compound & system & method & remark & computed bandgap energy (counting any defect levels) [eV] \\
\hline
wurtzite GaN alloyed with Sc at 66.7% of the cation sites & fully relaxed, single Sc$_{32}$Ga$_{16}$N$_{48}$ SQS & HSE & this method missed its lab check & 2.54 \\
antipolar orthorhombic (Pbca) ZrO2 with Ce on 12.5% of the cation sites, with the dopants clustered on neighbouring sites & unstrained Zr$_{28}$Ce$_{4}$O$_{64}$ supercell & LDA & not checked against measurements & 2.21 \\